Simulation summary

* V_O plus 2 N replacing 2 neighboring O, near the a-SiO2/a-InGaZnO4 heterointerface, 1.3 Å into the a-InGaZnO4 from interface 1: HSE (remark: one site in one model; the defect moves or rebonds away from this site; a nearby site is lower; a lower state of another sort isn't counted; includes a wider rearrangement of the stack; an unsure charge correction; this method missed its lab check) +4/+3 trap level above the valence band edge of amorphous InGaZnO4 1.34 eV
* Cu_Ga near the a-Al2O3/a-InGaZnO4 interface, 1.9 Å into the a-InGaZnO4 from interface 1: r²SCAN (remark: one site in one model; a metastable level in HSE06; the glass itself may hold the carrier; includes a wider rearrangement of the stack; its depth differs with its charge; the same calculation in HSE06 missed its lab check) +2/+1 trap level above the valence band edge of amorphous InGaZnO4 0.97 eV